{"compound": "Ce3RuSn6", "space_group": "Cmcm", "method": "r2SCAN", "zz component of the Ru electric-field-gradient tensor in its principal axis system [×10²¹ V/m²]": 4.73, "quadrupole asymmetry parameter for ruthenium": 0.23, "Ru quadrupolar coupling magnitude [MHz]": 52.7, "frequency of the uppermost Ru NQR line [MHz]": 15.6}
{"compound": "La6Sb2TeS3", "space_group": "C2/m", "method": "r2SCAN+rVV10", "zz component of the Sb electric-field-gradient tensor in its principal axis system [×10²¹ V/m²]": -0.85, "quadrupole asymmetry parameter for antimony": 0.21, "Sb quadrupolar coupling magnitude [MHz]": 11.2, "frequency of the uppermost Sb NQR line [MHz]": 3.33, "zz component of the Te electric-field-gradient tensor in its principal axis system [×10²¹ V/m²]": 3.57, "quadrupole asymmetry parameter for tellurium": 0.76}
{"compound": "trigonal WTlCsCl6", "space_group": "P312", "method": "r2SCAN+U+rVV10", "zz component of the Cs electric-field-gradient tensor in its principal axis system [×10²¹ V/m²]": 0.34, "quadrupole asymmetry parameter for cesium": 0.00, "Cs quadrupolar coupling magnitude [MHz]": 0.028, "frequency of the uppermost Cs NQR line [MHz]": 0.006, "zz component of the Tl electric-field-gradient tensor in its principal axis system [×10²¹ V/m²]": 8.56, "quadrupole asymmetry parameter for thallium": 0.00}
{"compound": "orthorhombic ordered ZrI0.5Br2.5", "space_group": "Amm2", "method": "r2SCAN+rVV10", "zz component of the Zr electric-field-gradient tensor in its principal axis system [×10²¹ V/m²]": -12.7, "quadrupole asymmetry parameter for zirconium": 0.01, "Zr quadrupolar coupling magnitude [MHz]": 54.2, "frequency of the uppermost Zr NQR line [MHz]": 16.3, "zz component of the I electric-field-gradient tensor in its principal axis system [×10²¹ V/m²]": 13.3, "quadrupole asymmetry parameter for iodine": 0.95}
{"compound": "hexagonal V3Sr5O12Cl", "space_group": "P63/m", "method": "r2SCAN", "zz component of the V electric-field-gradient tensor in its principal axis system [×10²¹ V/m²]": -2.82, "quadrupole asymmetry parameter for vanadium": 0.01, "V quadrupolar coupling magnitude [MHz]": 3.55, "frequency of the uppermost V NQR line [MHz]": 0.760, "zz component of the Cl electric-field-gradient tensor in its principal axis system [×10²¹ V/m²]": 2.48, "quadrupole asymmetry parameter for chlorine": 0.00}
{"compound": "orthorhombic Al4RhCa", "space_group": "Pmma", "method": "r2SCAN", "zz component of the Ca electric-field-gradient tensor in its principal axis system [×10²¹ V/m²]": -2.21, "quadrupole asymmetry parameter for calcium": 0.87, "Ca quadrupolar coupling magnitude [MHz]": 2.18, "frequency of the uppermost Ca NQR line [MHz]": 0.428, "zz component of the Rh electric-field-gradient tensor in its principal axis system [×10²¹ V/m²]": 1.28, "quadrupole asymmetry parameter for rhodium": 0.56}
{"compound": "tetragonal TaSnNiO6", "space_group": "P42nm", "method": "r2SCAN+U", "zz component of the Ni electric-field-gradient tensor in its principal axis system [×10²¹ V/m²]": -9.94, "quadrupole asymmetry parameter for nickel": 0.01, "Ni quadrupolar coupling magnitude [MHz]": 38.9, "frequency of the uppermost Ni NQR line [MHz]": 19.5, "zz component of the Sn electric-field-gradient tensor in its principal axis system [×10²¹ V/m²]": -6.32, "quadrupole asymmetry parameter for tin": 0.35}
{"compound": "tetragonal BiAu2Pd9", "space_group": "P4/mmm", "method": "r2SCAN", "zz component of the Bi electric-field-gradient tensor in its principal axis system [×10²¹ V/m²]": -6.22, "quadrupole asymmetry parameter for bismuth": 0.00, "Bi quadrupolar coupling magnitude [MHz]": 63.4, "frequency of the uppermost Bi NQR line [MHz]": 10.6}
{"compound": "tetragonal SnCs2IBr5", "space_group": "I4mm", "method": "r2SCAN+rVV10", "zz component of the I electric-field-gradient tensor in its principal axis system [×10²¹ V/m²]": 58.0, "quadrupole asymmetry parameter for iodine": 0.00, "I quadrupolar coupling magnitude [MHz]": 965, "frequency of the uppermost I NQR line [MHz]": 289}
{"compound": "Ca2Fe2Si5O14(OH)", "space_group": "P-1", "method": "r2SCAN+U", "zz component of the H electric-field-gradient tensor in its principal axis system [×10²¹ V/m²]": 2.40, "quadrupole asymmetry parameter for hydrogen": 0.17, "H quadrupolar coupling magnitude [MHz]": 0.166, "frequency of the uppermost H NQR line [MHz]": 0.132}
{"compound": "orthorhombic TaCuRb2Se4", "space_group": "Fddd", "method": "r2SCAN+rVV10", "zz component of the Rb electric-field-gradient tensor in its principal axis system [×10²¹ V/m²]": 1.09, "quadrupole asymmetry parameter for rubidium": 0.85, "Rb quadrupolar coupling magnitude [MHz]": 3.52, "frequency of the uppermost Rb NQR line [MHz]": 1.96, "zz component of the Cu electric-field-gradient tensor in its principal axis system [×10²¹ V/m²]": -1.26, "quadrupole asymmetry parameter for copper": 0.47}
{"compound": "tetragonal Sn3AuPt4La2", "space_group": "P-4m2", "method": "r2SCAN", "zz component of the La electric-field-gradient tensor in its principal axis system [×10²¹ V/m²]": -3.01, "quadrupole asymmetry parameter for lanthanum": 0.85, "La quadrupolar coupling magnitude [MHz]": 15.0, "frequency of the uppermost La NQR line [MHz]": 2.96}
{"compound": "monoclinic C12H13NO3S", "space_group": "P21", "method": "r2SCAN+rVV10", "zz component of the N electric-field-gradient tensor in its principal axis system [×10²¹ V/m²]": -8.30, "quadrupole asymmetry parameter for nitrogen": 0.34, "N quadrupolar coupling magnitude [MHz]": 4.10, "frequency of the uppermost N NQR line [MHz]": 3.42, "zz component of the S electric-field-gradient tensor in its principal axis system [×10²¹ V/m²]": 18.0, "quadrupole asymmetry parameter for sulfur": 0.97}
{"compound": "monoclinic BiAgGe2S6", "space_group": "C2/c", "method": "r2SCAN", "zz component of the Ag electric-field-gradient tensor in its principal axis system [×10²¹ V/m²]": -15.8, "quadrupole asymmetry parameter for silver": 0.32, "zz component of the Bi electric-field-gradient tensor in its principal axis system [×10²¹ V/m²]": -2.54, "quadrupole asymmetry parameter for bismuth": 0.38, "Bi quadrupolar coupling magnitude [MHz]": 25.9, "frequency of the uppermost Bi NQR line [MHz]": 4.27}
{"compound": "tetragonal SnCoBa", "space_group": "P4/nmm", "method": "r2SCAN+rVV10", "zz component of the Ba electric-field-gradient tensor in its principal axis system [×10²¹ V/m²]": 0.67, "quadrupole asymmetry parameter for barium": 0.04, "Ba quadrupolar coupling magnitude [MHz]": 3.85, "frequency of the uppermost Ba NQR line [MHz]": 1.92, "zz component of the Co electric-field-gradient tensor in its principal axis system [×10²¹ V/m²]": 1.66, "quadrupole asymmetry parameter for cobalt": 0.07}
{"compound": "orthorhombic HPOF2", "space_group": "Pbca", "method": "r2SCAN+rVV10", "zz component of the O electric-field-gradient tensor in its principal axis system [×10²¹ V/m²]": 6.86, "quadrupole asymmetry parameter for oxygen": 0.06, "O quadrupolar coupling magnitude [MHz]": 4.25, "frequency of the uppermost O NQR line [MHz]": 1.27}
{"compound": "Ba2AcPaN4", "space_group": "P2/m", "method": "r2SCAN", "zz component of the Ac electric-field-gradient tensor in its principal axis system [×10²¹ V/m²]": 52.3, "quadrupole asymmetry parameter for actinium": 0.91}
{"compound": "hexagonal Sn4V6YGe2", "space_group": "P6/mmm", "method": "r2SCAN", "zz component of the Ge electric-field-gradient tensor in its principal axis system [×10²¹ V/m²]": -12.6, "quadrupole asymmetry parameter for germanium": 0.00, "Ge quadrupolar coupling magnitude [MHz]": 59.6, "frequency of the uppermost Ge NQR line [MHz]": 9.94}
{"compound": "tetragonal InZr", "space_group": "P4/mmm", "method": "r2SCAN", "zz component of the Zr electric-field-gradient tensor in its principal axis system [×10²¹ V/m²]": 5.28, "quadrupole asymmetry parameter for zirconium": 0.00, "Zr quadrupolar coupling magnitude [MHz]": 22.5, "frequency of the uppermost Zr NQR line [MHz]": 6.75, "zz component of the In electric-field-gradient tensor in its principal axis system [×10²¹ V/m²]": -14.9, "quadrupole asymmetry parameter for indium": 0.00}
{"compound": "monoclinic Ru2Li3O6", "space_group": "C2/m", "method": "r2SCAN", "zz component of the Ru electric-field-gradient tensor in its principal axis system [×10²¹ V/m²]": 7.34, "quadrupole asymmetry parameter for ruthenium": 0.57, "Ru quadrupolar coupling magnitude [MHz]": 81.7, "frequency of the uppermost Ru NQR line [MHz]": 23.2}
{"compound": "rhombohedral La8P3S5", "space_group": "R-3m", "method": "r2SCAN+rVV10", "zz component of the P electric-field-gradient tensor in its principal axis system [×10²¹ V/m²]": -0.40, "quadrupole asymmetry parameter for phosphorus": 0.63}
{"compound": "monoclinic CuPd2La3", "space_group": "P21/m", "method": "r2SCAN", "zz component of the Cu electric-field-gradient tensor in its principal axis system [×10²¹ V/m²]": -4.40, "quadrupole asymmetry parameter for copper": 0.58, "Cu quadrupolar coupling magnitude [MHz]": 23.4, "frequency of the uppermost Cu NQR line [MHz]": 12.3}
{"compound": "orthorhombic Tb2SrS4", "space_group": "Pnma", "method": "r2SCAN", "zz component of the Sr electric-field-gradient tensor in its principal axis system [×10²¹ V/m²]": 0.25, "quadrupole asymmetry parameter for strontium": 0.79, "Sr quadrupolar coupling magnitude [MHz]": 1.86, "frequency of the uppermost Sr NQR line [MHz]": 0.294}
{"compound": "orthorhombic Al2Ga4Ca", "space_group": "Cmcm", "method": "r2SCAN", "zz component of the Ca electric-field-gradient tensor in its principal axis system [×10²¹ V/m²]": 0.35, "quadrupole asymmetry parameter for calcium": 0.12, "Ca quadrupolar coupling magnitude [MHz]": 0.344, "frequency of the uppermost Ca NQR line [MHz]": 0.074, "zz component of the Al electric-field-gradient tensor in its principal axis system [×10²¹ V/m²]": -2.67, "quadrupole asymmetry parameter for aluminum": 0.74}
{"compound": "orthorhombic ZrYSi2", "space_group": "Pmc21", "method": "r2SCAN", "zz component of the Y electric-field-gradient tensor in its principal axis system [×10²¹ V/m²]": 1.03, "quadrupole asymmetry parameter for yttrium": 0.53, "zz component of the Zr electric-field-gradient tensor in its principal axis system [×10²¹ V/m²]": -1.38, "quadrupole asymmetry parameter for zirconium": 0.83, "Zr quadrupolar coupling magnitude [MHz]": 5.86, "frequency of the uppermost Zr NQR line [MHz]": 1.59}
{"compound": "rhombohedral SnZnTl2Br6", "space_group": "R-3", "method": "r2SCAN+rVV10", "zz component of the Sn electric-field-gradient tensor in its principal axis system [×10²¹ V/m²]": 2.27, "quadrupole asymmetry parameter for tin": 0.00, "zz component of the Br electric-field-gradient tensor in its principal axis system [×10²¹ V/m²]": 22.2, "quadrupole asymmetry parameter for bromine": 0.08, "Br quadrupolar coupling magnitude [MHz]": 166, "frequency of the uppermost Br NQR line [MHz]": 83.0}
{"compound": "monoclinic Sc2Ag2GeO6", "space_group": "C2/m", "method": "r2SCAN", "zz component of the Ge electric-field-gradient tensor in its principal axis system [×10²¹ V/m²]": -7.52, "quadrupole asymmetry parameter for germanium": 0.37, "Ge quadrupolar coupling magnitude [MHz]": 35.6, "frequency of the uppermost Ge NQR line [MHz]": 5.87}
{"compound": "tetragonal ordered Mg0.25Hg0.25Zn0.5Se", "space_group": "I-42m", "method": "r2SCAN+rVV10", "zz component of the Mg electric-field-gradient tensor in its principal axis system [×10²¹ V/m²]": -0.77, "quadrupole asymmetry parameter for magnesium": 0.00, "Mg quadrupolar coupling magnitude [MHz]": 3.69, "frequency of the uppermost Mg NQR line [MHz]": 1.11, "zz component of the Zn electric-field-gradient tensor in its principal axis system [×10²¹ V/m²]": 1.06, "quadrupole asymmetry parameter for zinc": 0.00}
{"compound": "Sr2ScZrO6", "space_group": "C2/m", "method": "r2SCAN", "zz component of the Sr electric-field-gradient tensor in its principal axis system [×10²¹ V/m²]": -3.83, "quadrupole asymmetry parameter for strontium": 0.35, "Sr quadrupolar coupling magnitude [MHz]": 28.2, "frequency of the uppermost Sr NQR line [MHz]": 4.66, "zz component of the Sc electric-field-gradient tensor in its principal axis system [×10²¹ V/m²]": -0.75, "quadrupole asymmetry parameter for scandium": 0.12}
{"compound": "orthorhombic PtPdCo2", "space_group": "Cmmm", "method": "r2SCAN", "zz component of the Co electric-field-gradient tensor in its principal axis system [×10²¹ V/m²]": -5.64, "quadrupole asymmetry parameter for cobalt": 0.06, "Co quadrupolar coupling magnitude [MHz]": 57.3, "frequency of the uppermost Co NQR line [MHz]": 12.3, "zz component of the Pd electric-field-gradient tensor in its principal axis system [×10²¹ V/m²]": -2.74, "quadrupole asymmetry parameter for palladium": 0.80}
{"compound": "rhombohedral CoCdF6", "space_group": "R-3", "method": "r2SCAN+U", "zz component of the F electric-field-gradient tensor in its principal axis system [×10²¹ V/m²]": 19.1, "quadrupole asymmetry parameter for fluorine": 0.12}
{"compound": "tetragonal Bi2CuBa", "space_group": "P4/nmm", "method": "r2SCAN+rVV10", "zz component of the Ba electric-field-gradient tensor in its principal axis system [×10²¹ V/m²]": -1.27, "quadrupole asymmetry parameter for barium": 0.00, "Ba quadrupolar coupling magnitude [MHz]": 7.23, "frequency of the uppermost Ba NQR line [MHz]": 3.62, "zz component of the Cu electric-field-gradient tensor in its principal axis system [×10²¹ V/m²]": -0.37, "quadrupole asymmetry parameter for copper": 0.00}